r²SCAN gives Th5Pb3 in P6_3/mcm an elastic constant (C11) of 129 GPa, an elastic constant (C12) of 67.9 GPa, an elastic constant (C13) of 34.6 GPa, an elastic constant (C33) of 139 GPa and an elastic constant (C44) of 27.1 GPa.
r²SCAN predicts that dimolybdenum phosphide (Mo2P) in P2_1/m has an elastic constant (C44) of 136 GPa, an elastic constant (C55) of 154 GPa, an elastic constant (C66) of 119 GPa, an elastic constant (C15) of -38.7 GPa, an elastic constant (C25) of -21.1 GPa and an elastic constant (C35) of 34.5 GPa.
r²SCAN+rVV10 gives RbP5 in Pmc2_1 an elastic constant (C44) of 13.8 GPa, an elastic constant (C55) of 14.5 GPa and an elastic constant (C66) of 8.5 GPa.
r²SCAN+U+rVV10 gives Al2CrCl8 in Pca2_1 an elastic constant (C44) of 6.2 GPa, an elastic constant (C55) of 5.7 GPa and an elastic constant (C66) of 7.9 GPa.
r²SCAN+rVV10 gives La4AsNSe2 in P2/m an elastic constant (C44) of 61.0 GPa, an elastic constant (C55) of 59.1 GPa, an elastic constant (C66) of 46.7 GPa, an elastic constant (C15) of -21.3 GPa, an elastic constant (C25) of 22.6 GPa and an elastic constant (C35) of -0.1 GPa.
r²SCAN predicts that FeNiSb4 in P2/m has an elastic constant (C44) of 48.0 GPa, an elastic constant (C55) of 96.9 GPa, an elastic constant (C66) of 83.1 GPa, an elastic constant (C15) of -1.4 GPa, an elastic constant (C25) of 5.9 GPa and an elastic constant (C35) of -0.2 GPa.
r²SCAN+U gives Sr4FeNbO8 in Cmmm an elastic constant (C44) of 60.1 GPa, an elastic constant (C55) of 84.8 GPa and an elastic constant (C66) of 68.6 GPa.
r²SCAN+U predicts that Ag2NiGaF8 in P2/m has an elastic constant (C44) of 16.0 GPa, an elastic constant (C55) of 37.0 GPa, an elastic constant (C66) of 17.4 GPa, an elastic constant (C15) of -7.7 GPa, an elastic constant (C25) of 8.6 GPa and an elastic constant (C35) of 7.3 GPa.
r²SCAN predicts that Y2O3 in P21/m has an elastic constant (C46) of 8.2 GPa.
r²SCAN gives AgGaSeS in Cc an elastic constant (C44) of 23.5 GPa, an elastic constant (C55) of 23.6 GPa, an elastic constant (C66) of 14.0 GPa, an elastic constant (C15) of -6.1 GPa, an elastic constant (C25) of 1.1 GPa and an elastic constant (C35) of -3.6 GPa.
r²SCAN predicts that Ni4GaGe3 in Cm has an elastic constant (C44) of 81.3 GPa, an elastic constant (C55) of 56.4 GPa, an elastic constant (C66) of 81.3 GPa, an elastic constant (C15) of -7.9 GPa, an elastic constant (C25) of 1.5 GPa and an elastic constant (C35) of -29.5 GPa.
r²SCAN gives ZrPt6Al in P4/mmm an elastic constant (C11) of 328 GPa, an elastic constant (C12) of 193 GPa, an elastic constant (C13) of 202 GPa, an elastic constant (C33) of 330 GPa, an elastic constant (C44) of 119 GPa and an elastic constant (C66) of 113 GPa.
r²SCAN gives BaAg(SeO3)2 in C2/c an elastic constant (C11) of 29.1 GPa, an elastic constant (C12) of 26.2 GPa, an elastic constant (C13) of 21.6 GPa, an elastic constant (C22) of 107 GPa, an elastic constant (C23) of 59.1 GPa and an elastic constant (C33) of 85.9 GPa.
r²SCAN+rVV10 predicts that C4H5EuN2O7S in P2_1/c has an elastic constant (C46) of -1.0 GPa.
r²SCAN predicts that Y2O2(O2) in C2/m has an elastic constant (C46) of 12.3 GPa.
r²SCAN+rVV10 gives C18H14CuN8 in P-1 an elastic constant (C44) of 1.1 GPa, an elastic constant (C55) of 9.1 GPa, an elastic constant (C66) of 4.2 GPa, an elastic constant (C14) of 1.5 GPa, an elastic constant (C15) of -3.4 GPa and an elastic constant (C16) of -3.8 GPa.
r²SCAN gives YNi5Al7 in Imm2 an elastic constant (C44) of 81.2 GPa, an elastic constant (C55) of 75.3 GPa and an elastic constant (C66) of 82.8 GPa.
r²SCAN+U gives MnVO(PO4) in P-1 an elastic constant (C44) of 48.6 GPa, an elastic constant (C55) of 53.2 GPa, an elastic constant (C66) of 53.7 GPa, an elastic constant (C14) of 9.2 GPa, an elastic constant (C15) of -3.7 GPa and an elastic constant (C16) of 27.6 GPa.
r²SCAN predicts that BaSrPdO3 in C2/m has an elastic constant (C44) of 41.4 GPa, an elastic constant (C55) of 43.2 GPa, an elastic constant (C66) of 55.3 GPa, an elastic constant (C15) of 20.2 GPa, an elastic constant (C25) of -0.9 GPa and an elastic constant (C35) of 1.1 GPa.
r²SCAN gives Heusler Pd2HfIn an elastic constant (C11) of 181 GPa, an elastic constant (C12) of 149 GPa and an elastic constant (C44) of 68.6 GPa.
r²SCAN predicts that RbSO2F in P21/m has an elastic constant (C46) of 1.2 GPa.
r²SCAN+rVV10 predicts that CsGa3S5 in P2_1/c has an elastic constant (C11) of 33.4 GPa, an elastic constant (C12) of 11.3 GPa, an elastic constant (C13) of 12.5 GPa, an elastic constant (C22) of 55.4 GPa, an elastic constant (C23) of 16.5 GPa and an elastic constant (C33) of 51.6 GPa.
r²SCAN+rVV10 predicts that In2AlAsSe3 in Cm has an elastic constant (C11) of 71.5 GPa, an elastic constant (C12) of 10.4 GPa, an elastic constant (C13) of 19.0 GPa, an elastic constant (C22) of 85.8 GPa, an elastic constant (C23) of 27.9 GPa and an elastic constant (C33) of 74.0 GPa.
r²SCAN gives Sr2YF8 in P-1 an elastic constant (C44) of 37.2 GPa, an elastic constant (C55) of 48.4 GPa, an elastic constant (C66) of 36.4 GPa, an elastic constant (C14) of 6.3 GPa, an elastic constant (C15) of 2.1 GPa and an elastic constant (C16) of -10.8 GPa.
r²SCAN gives CrNiSb2 in P-3m1 an elastic constant (C11) of 152 GPa, an elastic constant (C12) of 63.7 GPa, an elastic constant (C13) of 61.7 GPa, an elastic constant (C33) of 138 GPa, an elastic constant (C44) of 62.3 GPa and an elastic constant (C14) of -5.7 GPa.
r²SCAN+rVV10 predicts that rock-salt ytterbium(II) selenide has an elastic constant (C11) of 160 GPa, an elastic constant (C12) of 9.6 GPa and an elastic constant (C44) of 32.8 GPa.
r²SCAN predicts that Y6Al2SiS14 in P3 has an elastic constant (C15) of 3.3 GPa.
r²SCAN predicts that Bi14Mo5O36 in C2 has an elastic constant (C46) of 2.5 GPa.
r²SCAN gives La2Ir4GaGe3 in P-4m2 an elastic constant (C11) of 209 GPa, an elastic constant (C12) of 141 GPa, an elastic constant (C13) of 126 GPa, an elastic constant (C33) of 230 GPa, an elastic constant (C44) of 61.8 GPa and an elastic constant (C66) of 40.2 GPa.
r²SCAN predicts that SrTe2O5 in P2_1/c has an elastic constant (C11) of 69.3 GPa, an elastic constant (C12) of 7.4 GPa, an elastic constant (C13) of 22.6 GPa, an elastic constant (C22) of 42.7 GPa, an elastic constant (C23) of 7.6 GPa and an elastic constant (C33) of 50.9 GPa.
r²SCAN gives TaMnCoAl in F-43m an elastic constant (C11) of 418 GPa, an elastic constant (C12) of 133 GPa and an elastic constant (C44) of 148 GPa.
r²SCAN predicts that Ba2H3I in P-3m1 has an elastic constant (C11) of 57.8 GPa, an elastic constant (C12) of 18.4 GPa, an elastic constant (C13) of 15.0 GPa, an elastic constant (C33) of 52.1 GPa, an elastic constant (C44) of 17.7 GPa and an elastic constant (C14) of 9.4 GPa.